Formula  Space group  System  Method  Remark  Highest Γ-point phonon frequency [cm-1]
Ti4CN3  No. 139  -  DFT-PBEsol  without LO-TO splitting  653
BaAu2SiSe4  No. 23  -  DFT-PBEsol  without LO-TO splitting  403
GaAlBP3  No. 44  with the lattice vectors of GaAlBAs3  PBEsol+D3(BJ)-ATM  without LO-TO splitting  584
In2AlPAs2  No. 156  -  PET-MAD-S 1.6 (machine-learned potential)  without LO-TO splitting  367